DFT results

Within DFT (r2SCAN), zinc replacing silver in SrAgSi [I-4m2] (1 out of 10) is found to have a ΔE_sub of -0.2 eV.

A neutral vacant arsenic site (site 3 of 4) in Al4B3P3As4 [R3m] (56-atom supercell, elemental reference states) was studied in BEEF-vdW (remark: doubtful: it includes the strain energy of another functional's geometry), where its formation energy equals 2.1 eV.

Within HSEsol, Zr5IrGa2 [I4/mmm] is found to have a theoretical VBM–CBM gap of 0.0 eV.

Within DFT-PBEsol, ordered Ta0.5Nb1.5Au [Imma] is found to have an average volume per atom of 17 Å3/atom.

Iodine replacing selenium (site 1 of 2) in BeCdSe2 [Pna21] (1 out of 16) was studied in DFT-PBEsol, where its ΔE_sub equals 2.0 eV.

Within hybrid DFT (HSE06), a (001)-oriented Au5Ag2In3 surface [C2/c] (d_slab = 10.3 Å) (remark: doubtful: it includes the strain energy of another functional's geometry) is found to have a surface energy per unit area of 0.8 J m-2.

a (110)-oriented ordered Ba0.8Sr0.2Au surface [P4/mmm] (d_slab = 8.3 Å) was studied in hybrid DFT (HSE06), where its theoretical VBM–CBM gap equals 0.0 eV.

a (100)-oriented YScCu surface [P4/nmm] (d_slab = 11.1 Å) was studied in GAM (remark: doubtful: it includes the strain energy of another functional's geometry), where its surface energy per unit area equals 1.4 J m-2.

Within DFT-PBEsol, a neutral interstitial argon atom in Y5Ru2Au [Fmmm] (periodic cell with 32 atoms) is found to have a D(E) averaged from about 0.4 eV below to about 0.4 eV above E_F of 0.764 states/eV per atom.

a (11-20)-oriented PdNi5 surface [P-6m2] (d_slab = 5.1 Å) was studied in vdW-DF-C09 (remark: doubtful: it includes the strain energy of another functional's geometry), where its surface energy per unit area equals 2.7 J m-2.

ordered Mg0.25Zn0.75Se0.5Te0.5 [P3m1] was studied in DFT-PBEsol, where its theoretical largest gap near E_F equals 0.689 eV and its theoretical E_LUMO − E_HOMO equals 0.689 eV.

A neutral vacant copper site in LaCuO3 [R-3c] (40-atom supercell, elemental reference states) was studied in DFT (r2SCAN) (remark: doubtful: two programs disagree under PBEsol), where its formation energy equals 3.2 eV.

Ge2SnCl4F4 [C2/m] was studied in HSEsol, where its theoretical VBM–CBM gap equals 3.1 eV.

Within r²SCAN+SOC, Ga substituting for Zn (next to 6 Ag and 2 Au) in AuAg5Zn6 [Cmmm] (1 in 18) (remark: doubtful: it includes the strain energy of another functional's geometry) is found to have a ΔE_sub of 0.2 eV.

Within PET-OMAD-S (machine-learned potential), Cl substituting for Te (site 2 of 2) in Sn2AsTe [P-3m1] (1 in 9) is found to have a ΔE_sub of -0.7 eV.

Within DFT (r2SCAN), phosphorus replacing oxygen in IrO2 [Pa-3] (1 out of 16) is found to have a ΔE_sub of 1.7 eV.

A neutral Zn vacancy (11-fold site) in Cu5Zn6 [Immm] (33-atom cell) was studied in hybrid DFT (HSE06), where its D(E) averaged from about 0.4 eV below to about 0.4 eV above E_F equals 0.216 states/eV per atom.

Lead replacing gallium in YGaAl2N4 [Pm] (1 out of 4) was studied in DD-PBE0, where its theoretical largest gap near E_F equals 1.072 eV, its theoretical E_LUMO − E_HOMO equals 1.055 eV, its total spin moment per cell equals 1 Bohr magnetons and its largest local magnetic moment (spin contribution) equals 0.208 Bohr magnetons.

Within hybrid DFT (HSE06), a (010)-oriented Cu2CdSiS3Se surface [Cm] (d_slab = 7.7 Å) is found to have a conduction band minimum below the vacuum level of 3.9 eV.

Within optB86b-vdW, PbCd3SeS3 [Cm] (remark: doubtful: it includes the strain energy of another functional's geometry) is found to have a formation energy from the elements of -0.6 eV atom⁻¹.

a (100)-oriented BaMnPF surface [P4/nmm] (d_slab = 7.9 Å) was studied in hybrid DFT (HSE06) (remark: doubtful: it includes the strain energy of another functional's geometry), where its surface energy per unit area equals 1.0 J m-2.

HfZrBi [I4mm] was studied in DFT (r2SCAN), where its formation energy from the elements equals -0.3 eV atom⁻¹.

a (110)-oriented GdPtSi surface [I41md] (d_slab = 5.8 Å) was studied in DFT (r2SCAN), where its D(E) averaged from about 0.2 eV below to about 0.2 eV above E_F equals 0.609 states/eV per atom, its spin polarization around the Fermi energy equals -9.77 % and its largest local magnetic moment (spin contribution) equals 6.851 Bohr magnetons.

a (100)-oriented EuPdGe3 surface [I4mm] (d_slab = 4.4 Å) was studied in HISS, where its D(E) averaged from about 0.2 eV below to about 0.2 eV above E_F equals 0.238 states/eV per atom, its spin polarization around the Fermi energy equals 29.67 % and its largest local magnetic moment (spin contribution) equals 7.000 Bohr magnetons.

Within rVV10, InSnGaF6 [P3] is found to have a theoretical largest gap near E_F of 2.916 eV and a theoretical E_LUMO − E_HOMO of 2.916 eV.

ordered Ba0.5Sr0.5AgSbSe3 [Pm] was studied in DFT-PBEsol, where its average volume per atom equals 26 Å3/atom.

Gallium replacing lithium in ilmenite-type LiNbO3 [R-3] (1 out of 8) was studied in DFT-PBEsol, where its ΔE_sub equals 3.4 eV.

Within hybrid DFT (HSE06), Ra4Mg4Sb3PH4 [P3m1] is found to have a m_e* of 0.37 m_e.

a (100)-oriented Mn3Al2B2 surface [Cmmm] (d_slab = 7.1 Å) was studied in DFT-PBEsol, where its WF equals 4.0 eV.

Within DFT (r2SCAN), the (10-10) surface of Ni2Si [P-62m] (22.1 Å film) is found to have a D(E) averaged from about 0.2 eV below to about 0.2 eV above E_F of 0.416 states/eV per atom.

Zinc replacing gallium (site 1 of 4) in Ga4N2PAs [Pm] (1 out of 16) was studied in DFT-PBEsol, where its D(E) averaged from about 0.4 eV below to about 0.4 eV above E_F equals 0.127 states/eV per atom.

Within DFT (r2SCAN), a (11-20)-oriented NbCoGe surface [P63mc] (d_slab = 6.0 Å) is found to have a WF of 4.5 eV.